DFT-r2SCAN gives SrPt (Cmcm, No. 63) a formation energy of -0.87 eV/atom.
r2SCAN+rVV10 gives Hg2UCl5 (I4/mmm, No. 139) a net spin moment of 0.20 Bohr magnetons per atom.